MoTiNa2O6 (P-1); HSE06; computed lowest direct bandgap: 4.51 eV; ρ: 3.83 g cm⁻³
Al2PbS4 (I422); DD-r²SCANH with spin-orbit coupling; Eg^dir − Eg (DD-r2SCANH): 0.18 eV
BiCaK (P4/nmm), temperature: 300; Boltzmann equation in PET-MAD, on a structure that the potential relaxed and DFT didn't; mean phonon thermal conductivity κph at 300 K from the Peierls-Boltzmann equation with a learned interatomic potential: 1.53 W/m·K; κL along the highest-κL direction (BTE, MLIP, 300 K): 1.85 W/m·K; phonon thermal conductivity κph in the direction where it is lowest, from the Boltzmann equation with an ML potential at 300 K: 0.89 W/m·K; lattice thermal conductivity anisotropy ratio κ_max/κ_min at 300 K (BTE, machine-learned potential): 2.08; orientation-averaged phonon thermal conductivity at 300 K excluding phonon-isotope scattering (BTE with MLIP force constants): 1.55 W/m·K; MLIP-BTE average phonon linewidth normalized by frequency at 300 K: 2.8 %
AuI2Br (P-42_1m), no spin; r²SCAN+rVV10; volume per atom: 34.3 Å³ per atom
AlAg2Zr2 (I4/mmm); r²SCAN, from the optical spectrum; Drude plasma frequency: 4.43 eV
YNi (Cmcm); phonons alone in r²SCAN, at 300 K; electron mean free path λ (300 K): 5.3 nm
TiLi2Cl6 (P-31m); r2SCAN; formation enthalpy: -1.89 eV/atom
GaGe2Br4F3 (P-6m2); HSE06; computed lowest direct bandgap: 0.61 eV